Calculated properties

Within r2SCAN meta-GGA, KBa2GaO4 [Pnma] is found to have a magnetic moment of 0.00 μB per atom. Ag2ZnGeTe4 [I-4] (temperature: 600, bands: hse06, carriers: electrons, doping: 19) was studied in phonons at Γ and the response to a field (r2SCAN+rVV10), where its static relative permittivity supplied to AMSET equals 13.7 and its effective polar optical phonon energy equals 19 meV. orthorhombic LiGa$_{2}$ [Imma, no. 74] was studied in r2SCAN meta-GGA, where its width of the hyperbolic energy window equals 0.00 eV, its CIELAB chroma C*$_{ab}$ equals 3, its CIE L* equals 81, its a* (CIE 1976 L*a*b*) equals 1, its b* equals -3 and its minimum plasma frequency over polarization directions equals 5.25 eV. Within HSE06+D3, orthorhombic ScSbTe$_{3}$ [Pnma, no. 62] is found to have a mean atomic volume of 30.0 Å³/atom.